Compound  Space group  System  Theory  Remark  Result
a-In-Ga-O (cation ratio In:Ga = 1:5)  -  O atom (bonded to 2 Ga; 1.54 Å from the defect) at interstitial H (charge +1; as a hydroxyl; nearest metals Ga at 2.4 Å, Ga at 2.5 Å, In at 2.5 Å, Ga at 2.7 Å and Ga at 3.3 Å)  LAK on r²SCAN geometries  such values missed their lab check; a learned potential made the glass  ¹⁷O quadrupolar coupling constant C_Q -4.65 MHz
interstitial Ag in organosilicate glass (SiCOH) where methyl groups number one-third of the Si atoms  -  lowest-energy site per supercell, averaged over supercells  PBEsol on r²SCAN geometries  not checked against measurements; the glass is a bond-switching model; inside a band  (+2/+1) CTL above the VBM -0.88 eV
amorphous In-Ga-Zn oxide (In:Ga:Zn = 2:1:1)  -  O atom (neighbours Ga at 1.81 Å (which has 4 O), In at 2.08 Å (6 O)), defect-free, quenched sample 8, 1 eV broadening, energy scale calibrated to ZnO's measured peak  LAK with a full core hole on r²SCAN geometries  not checked against measurements; a learned potential made the glass  O K-edge XAS peak cross-section (1st of 3 peaks) 0.99 Mb; O K-edge XANES peak height (absolute cross section, 2nd of 3 peaks) 0.81 Mb; O K-edge XAS peak height (absolute cross section, 3rd of 3 peaks) 0.49 Mb
bare cubic TaN(100), distorted  -  Cl atom (in ClSn; bonded to Sn, and to Ta of the surface) of reacted SnCl4 (split into Cl2Sn (on Ta) and 2 × Cl (on Ta)), coverage 0.65 per nm²  r²SCAN+rVV10  the thin slab distorts; the surface is metastable, as it has a lower form; other products may be lower  Cl-Sn bond distance 2.79 angstrom; interatomic distance of the Cl-Ta bond (adsorbate to substrate) 2.48 angstrom; height h above the top non-H atom of the adsorbate-free slab 1.9 angstrom
Pt₂Al₃  P-3m1, no. 164  free-standing [10-10] nanowire (d = 0.44 nm), 7-atom Al₄Pt₃ repeat unit, axial transport at 300 K  PBEsol + non-self-consistent spin-orbit coupling on rescaled r²SCAN geometries  not checked against measurements; partly reconstructed from the ideal cut; gapped, so only thermal carriers conduct and the value is very unsure  ballistic Landauer conductance 0.0679 G₀; Sharvin conductance per unit cross section GSh/A 0.0345 ×10¹⁵ S/m²; specific ballistic conductance (G/A) divided by its bulk value 0.0727; electrical conductivity normalized to the bulk value for the same constant relaxation time 0.0289
Mo₂C  Pbcn, no. 60  Oᵢ center, energetically most favorable site, O supplied by H₂O precursor, H₂ given off  RPBE on rescaled r²SCAN geometries  not checked against measurements; the lowest interstitial has a host atom off its site, which may take a high barrier to reach; in the undisturbed crystal it would dissolve less, bind to vacancies more strongly and perhaps move faster  heat of solution without zero-point correction 2.50 eV; solution energy with zero-point vibrational energy (ZPVE) evaluated at the r2SCAN level 2.33 eV
aniline adsorbed on α-cristobalite SiO2(101) with 4.9 OCH3 per nm²  -  coverage 0.61 per nm², reacted: split into C7H9N (with CH3 from the surface, unbound) and H (on O), 1 N-H bond opened  rev-vdW-DF2//r²SCAN+rVV10  not checked against measurements; other products may be lower  E_ads for reactive adsorption from the gas phase (negative if exothermic) -0.97 eV
hydroxylated hexagonal La2O3(0001), with 10.0 OH per nm²  -  Zr atom (in C6H16N2Zr; bonded to 2 N, and to 3 O of the surface) of the adsorbed product of the step O-H* + O-Zr(NEtMe)3* → (O)2Zr(NEtMe)2* + HNEtMe (earlier: Zr(NEtMe)4 binds at O-H and loses NEtMe as HNEtMe), coverage 0.83 per nm²  PBEsol ΔSCF on r²SCAN+rVV10 geometries  its lab check passed, but had no case like this; one of several forms of this termination; the surface is metastable, as it has a lower form; its calibration, in a metal, may not carry over; the product may have lower forms; a little less sure, as it converged slowly; less sure for a transition metal in a compound  Zr 3d5/2 binding energy (referenced to the vacuum level of the adsorbate-free surface, calibrated to one measured line) 183.41 eV
perovskite polymorph of PbTiO₃  -  (110)-oriented film under -2% biaxial strain, space group Pm  LDA  not checked against measurements; one mode may be slightly unstable  strain energy E_strain relative to the zero-stress cell 27.6 meV per formula unit; avg. in-plane stress (tensile +, compressive −) -4.0 GPa
oxygen interstitial near the heterointerface of an amorphous HfO₂ film on amorphous InGaZnO₄  -  3.2 Å into the amorphous HfO2 from interface 2, bonded to 1 Hf + 1 O at charge +2, bonded to 1 Ga + 2 In + 1 Zn at charge -2  r2SCAN  one site in one model; the glass itself may hold the carrier; the defect moves or rebonds away from this site; not converged with the cell's size; its depth differs with its charge; the same calculation in HSE06 missed its lab check  (0/-2) charge transition level above the a-InGaZnO₄ VBM 0.83 eV
zinc-blende GaSb  -  Sb_Ga center, N↑ − N↓ equivalent to 1 μB at q = +1 and 0 μB at q = 0  HSE06  such values missed their lab check  emission FWHM at 0 K for hole capture in charge state 0 0.07 eV
a-In-Ga-O (cation ratio In:Ga = 1:1)  -  Ga atom (with a share of the trapped electrons; neighbours O at 1.86, 1.87 and 1.91 Å; nearest metal In at 2.60 Å; 4.75 Å from the defect) at interstitial H (charge -1; as a hydroxyl; nearest metals In at 2.4 Å, Ga at 2.6 Å, In at 2.8 Å, Ga at 3.1 Å and Ga at 3.3 Å)  LAK on r²SCAN geometries  such values missed their lab check; a learned potential made the glass; metals trap two of the electrons, and in HSE06 such forms are almost never as stable as charge +1  ⁷¹Ga quadrupole coupling C_Q (eQV_zz/h) -10.2 MHz; electric field gradient asymmetry parameter 0.51
In substituting for Hf near the a-HfO₂/a-In₂O₃ interface  -  at a depth of 1.3 Å in amorphous HfO₂ from interface 1, 6-fold coordinated by O  HSE06  one site in one model; involves a charge at which the stack's own anions bond to each other; not converged with the cell's size; this method missed its lab check  effective correlation energy U (negative for negative-U behavior), charge state 0 -0.94 eV
V_O near the a-SiO₂/β-Ga₂O₃(010) interface  -  5.3 Å from interface 1 on the β-Ga₂O₃ side, 3-fold Ga-coordinated site  HSE06  one site in one model; a metastable level; this method missed its lab check; includes rebonding  vertical level above valence band of β-Ga2O3 (charge +1 to +2) 1.18 eV; lattice relaxation energy following the vertical +1 → +2 transition 2.05 eV; mass-weighted atomic displacement on charge capture or emission, ΔQ (+2/+1) 11.7 amu^½ Å
NbB₂  P6/mmm, no. 191  Ni diffusion by exchange with a vacancy, Nb-site substitutional–vacancy pair, vacancy also on the Nb site  optB86b-vdW on r²SCAN geometries  not checked against measurements  solute–vacancy binding energy (positive = attractive) -0.02 eV
the gas-phase dissociative electron attachment e⁻ + YCl2(OSiMe3) → YCl2 + OSiMe3⁻  -  -  ωB97M-V//ωB97X-D3(BJ)  not checked against measurements  0 K thermochemical threshold energy 2.95 eV